We ran DFT-r2SCAN on Au4Ba4Sr in C2/m, #12 and found that its orbital-resolved DOS at E_F for Ba 5d (eV⁻¹ per Ba atom) is 0.79, its orbital-resolved DOS at E_F for Sr 4d (eV⁻¹ per Sr atom) is 0.51 and its orbital-resolved DOS at E_F for Au 5d (eV⁻¹ per Au atom) is 0.023.

We ran DFT-r2SCAN on AgLa2Sn in Fm-3m, #225 and found that its orbital-resolved DOS at E_F for La 5d (eV⁻¹ per La atom) is 0.65, its orbital-resolved DOS at E_F for La 4f (eV⁻¹ per La atom) is 0.068, its orbital-resolved DOS at E_F for Ag 4d (eV⁻¹ per Ag atom) is 0.022, its orbital-resolved DOS at E_F for Sn 5s (eV⁻¹ per Sn atom) is 0.027 and its orbital-resolved DOS at E_F for Sn 5p (eV⁻¹ per Sn atom) is 0.095.

We ran r²SCAN+rVV10 on As2GeLa4S in P2/m, #10 and found that its orbital-resolved DOS at E_F for La 5d (eV⁻¹ per La atom) is 0.12, its orbital-resolved DOS at E_F for La 4f (eV⁻¹ per La atom) is 0.024, its orbital-resolved DOS at E_F for Ge 4s (eV⁻¹ per Ge atom) is 0.001, its orbital-resolved DOS at E_F for Ge 4p (eV⁻¹ per Ge atom) is 0.28, its orbital-resolved DOS at E_F for As 4s (eV⁻¹ per As atom) is 0.001 and its orbital-resolved DOS at E_F for As 4p (eV⁻¹ per As atom) is 0.065.

We ran DFT-r2SCAN on Cr4Si7Zr4 in I4/mmm, #139 and found that its orbital-resolved DOS at E_F for Zr 4d (eV⁻¹ per Zr atom) is 0.72, its orbital-resolved DOS at E_F for Cr 3d (eV⁻¹ per Cr atom) is 0.82 and its orbital-resolved DOS at E_F for Si 3p (eV⁻¹ per Si atom) is 0.12.

When Cr5GeV6 in Immm, #71 is calculated with DFT-r2SCAN, the orbital-resolved DOS at E_F for V 3d (eV⁻¹ per V atom) is 0.82, the orbital-resolved DOS at E_F for Cr 3d (eV⁻¹ per Cr atom) is 0.46, the orbital-resolved DOS at E_F for Ge 4s (eV⁻¹ per Ge atom) is 0.027 and the orbital-resolved DOS at E_F for Ge 4p (eV⁻¹ per Ge atom) is 0.25.

When Ba2MgZn3 in Cmcm is calculated with DFT-r2SCAN, the orbital-resolved DOS at E_F for Ba 5d (eV⁻¹ per Ba atom) is 0.78 and the orbital-resolved DOS at E_F for Zn 3d (eV⁻¹ per Zn atom) is 0.005.

We ran DFT-r2SCAN on Ag3Ga4Zn2 in P3m1, #156 and found that its orbital-resolved DOS at E_F for Ag 4d (eV⁻¹ per Ag atom) is 0.044, its orbital-resolved DOS at E_F for Zn 3d (eV⁻¹ per Zn atom) is 0.006, its orbital-resolved DOS at E_F for Ga 4s (eV⁻¹ per Ga atom) is 0.11 and its orbital-resolved DOS at E_F for Ga 4p (eV⁻¹ per Ga atom) is 0.25.

When BSi3V5 in P63/mcm, #193 is calculated with DFT-r2SCAN, the orbital-resolved DOS at E_F for V 3d (eV⁻¹ per V atom) is 0.93, the orbital-resolved DOS at E_F for Si 3p (eV⁻¹ per Si atom) is 0.058 and the orbital-resolved DOS at E_F for B 2p (eV⁻¹ per B atom) is 0.068.

We ran DFT-r2SCAN on Mg4PdAg in P4/mmm and found that its orbital-resolved DOS at E_F for Pd 4d (eV⁻¹ per Pd atom) is 0.12 and its orbital-resolved DOS at E_F for Ag 4d (eV⁻¹ per Ag atom) is 0.022.

We ran DFT-r2SCAN on La3Ru2Y in C2/m, #12 and found that its orbital-resolved DOS at E_F for La 5d (eV⁻¹ per La atom) is 0.55, its orbital-resolved DOS at E_F for La 4f (eV⁻¹ per La atom) is 0.052, its orbital-resolved DOS at E_F for Y 4d (eV⁻¹ per Y atom) is 0.64 and its orbital-resolved DOS at E_F for Ru 4d (eV⁻¹ per Ru atom) is 0.30.

We ran DFT-r2SCAN on AuNbPtZn in P4mm, #99 and found that its orbital-resolved DOS at E_F for Nb 4d (eV⁻¹ per Nb atom) is 1.14, its orbital-resolved DOS at E_F for Pt 5d (eV⁻¹ per Pt atom) is 0.23, its orbital-resolved DOS at E_F for Au 5d (eV⁻¹ per Au atom) is 0.13 and its orbital-resolved DOS at E_F for Zn 3d (eV⁻¹ per Zn atom) is 0.006.

When Be5PdRh4 in P4/mmm, #123 is calculated with DFT-r2SCAN, the orbital-resolved DOS at E_F for Rh 4d (eV⁻¹ per Rh atom) is 0.73 and the orbital-resolved DOS at E_F for Pd 4d (eV⁻¹ per Pd atom) is 0.16.